- Ag2CdGeTe4 in No. 82: HSE calculated band gap 0.84 eV
- ordered Hf0.5Ti0.5B2 in No. 71: r²SCAN calculated band gap 0.00 eV